1. InBi2 in P6/mmm, hexagonal, ε_[1-100] = +1.6%, uniaxial: r2SCAN meta-GGA cell volume per atom 31 Å³ per atom
2. FeRh4AuGa2 in P4/mmm, tetragonal: PET-OMat-S (machine-learned potential) (remark: without LO-TO splitting) maximum zone-center phonon frequency (no LO-TO splitting) 238 cm^-1
3. Sb4O2S2TeSe in P1: LC-ωPBE computed band gap 5.6 eV
4. ScPbIO6 in P312, trigonal: r2SCAN meta-GGA θ_D^el 347.6 K
5. Ag2HgGeS4 in Pmn21, on the lattice of Ag2HgGeSe4: HSE06 hybrid DFT threshold energy for strong absorption (10 per micrometer) 2.488 eV, R(589 nm) 21.86 %, real refractive index (589 nm) 2.704, imaginary part of the refractive index at 589 nm 0.350, real refractive index (193 nm) 2.263, imaginary part of the refractive index at 193 nm 1.085
6. VMo2 in P2_1/m, monoclinic: r2SCAN meta-GGA a 2.712 Å, b-axis lattice constant 4.376 Å, c lattice constant 7.517 Å, mass per unit volume 9.041 g/cm^3, average nearest-neighbor distance 2.604 Å, ∠(a, c) of the conventional cell 90.42 deg
7. Co4Pt6Ni2CuAu3 in P1, triclinic: DFT (PBEsol) formation energy per atom 0.0 eV atom⁻¹
8. Zr3VSe8 in R-3m, rhombohedral: DFT-LDA total magnetic moment per atom 0.1 Bohr magnetons per atom
9. MgZn4S4Te in I-4m2, tetragonal: r2SCAN meta-GGA cell volume per atom 22 Å³ per atom
10. TaRu3 in I4/mmm, tetragonal: WC cell volume per atom 14 Å³ per atom
11. Li2SrCaMg2Si2N6 in C2, monoclinic: DFT (PBEsol) hole effective mass (harmonic mean over directions) 1.325 mₑ
12. MgW2O6 in P-31m: HSE06 hybrid DFT computed band gap 0.0 eV
13. TaV5Rh2 in P-4m2, tetragonal, (001) in-plane biaxial strain of -2%: r2SCAN meta-GGA a 4.711 Å, c lattice constant 4.934 Å, mass per unit volume 9.727 g/cm^3, average nearest-neighbor distance 2.453 Å, min. Rh–1NN distance 2.634 Å, first-shell Rh bond distance (max.) 2.778 Å
14. Hf2CoSi2 in C2/m, monoclinic, (001) in-plane biaxial strain of +3%: BEEF-vdW mean density of states in a window of roughly ±0.2 eV centred on E_F 0.681 states/eV per atom
15. MnCr2SiSe6 in R3, rhombohedral, +2% biaxial (0001) strain at constant perpendicular cell length: HSE06 hybrid DFT computed band gap 0.8 eV
16. RbK4LiAs2 in R-3m, rhombohedral: HSE06 hybrid DFT mass per unit volume 2.482 g/cm^3, average nearest-neighbor distance 3.090 Å, a 5.752 Å, c lattice constant 27.93 Å, average distance from the Li site to its 2 nearest neighbors 2.444 Å
17. CsHBr2 in I4/mcm, tetragonal: HSE06 hybrid DFT computed direct gap E_g,dir 5.657 eV, modulus of rigidity (Hill average) 4.41 GPa, E_Hill 11.41 GPa, C11 15.08 GPa, C12 8.61 GPa, C13 5.73 GPa
18. K2ZrCl4Br2 in I4/m: rSCAN computed band gap 3.8 eV
19. CsRbCdNiF6 in F-43m, no spin: r2SCAN meta-GGA cell volume per atom 16 Å³ per atom
20. HfZr2CoNi2Al3 in Amm2, orthorhombic, (001) in-plane biaxial strain of +2%: HSE06 hybrid DFT cell volume per atom 16 Å³ per atom
21. Pb2SnBeTe4 in C2/m, monoclinic: DFT (PBEsol) average distance from the Be site to its 6 nearest neighbors 2.772 Å
22. Pd3Cu7 in C2/m, +2.4% uniaxial strain along [001]: r2SCAN+D3(BJ) mean density of states in a window of roughly ±0.2 eV centred on E_F 0.306 states/eV per atom, energy relative to the unstrained structure 3.503 meV atom⁻¹, σ (uniaxial, tension positive) 3.669 GPa
23. FeRh2Al3 in P4/mmm, tetragonal: PET-OMat-S (machine-learned potential) bulk modulus 183 GPa
24. NdNiAl2 in Cmcm, orthorhombic, [001] axis strained by +2%, remaining dimensions unchanged: DFT (PBEsol) mean density of states in a window of roughly ±0.2 eV centred on E_F 1.706 states/eV per atom, DOS spin polarization near E_F 66.10 %, maximum atom-resolved spin moment 3.123 μB, σ (uniaxial, tension positive) 2.332 GPa